DFT results

| crystal | case | method | remark | result |
|---|---|---|---|---|
| amorphous hydrogenated carbon (a-C:H) containing 36 at.% hydrogen (C96H54 model) | one triplet O2 molecule, at one cell's bottleneck, centred 1.8 Å from the nearest atom of the undisturbed glass, closest contact O to H 1.86 Å, at the transition state | r²SCAN+rVV10 | the glass is a bond-switching model; the search can miss sites where the gas takes an electron or reacts; another electronic state may be lower; a lower path may be missing | largest harmonic wavenumber of the guest species with the host immobilized 1380 cm-1; 2nd highest harmonic vibrational wavenumber of the guest in the rigid glass 310 cm-1; 3rd highest harmonic frequency of the guest (host atoms fixed) 280 cm-1; ω_harm of the guest (4th highest mode, fixed host) 200 cm-1; ω_harm of the guest (5th highest mode, fixed host) 190 cm-1 |
| fluorosilicate glass (SiOF) with 7 atomic percent fluorine (model composition Si36F8O68) | one NH3 molecule, at one cell's bottleneck, centred 2.26 Å from the nearest atom of the undisturbed glass, closest contact H to O 2.19 Å, at the transition state | r²SCAN+rVV10 | the glass is a bond-switching model; a lower path may be missing | largest harmonic wavenumber of the guest species with the host immobilized 3600 cm-1; 2nd highest harmonic vibrational wavenumber of the guest in the rigid glass 3580 cm-1; 3rd highest harmonic frequency of the guest (host atoms fixed) 3450 cm-1; ω_harm of the guest (4th highest mode, fixed host) 1650 cm-1; ω_harm of the guest (5th highest mode, fixed host) 1630 cm-1; ω_harm of the guest (6th highest mode, fixed host) 1120 cm-1 |